Simulation summary

PBEsol on HSE06 geometries predicts that Sn on La's site in hexagonal La2O3 in P-3m1 (charge 0, spin 1/2, about C3v symmetry) (remark: this charge is never the stable one) has a total lanthanum spin population of 0.07 electrons, a total oxygen spin population of 0.54 electrons and a total tin spin population of 0.39 electrons.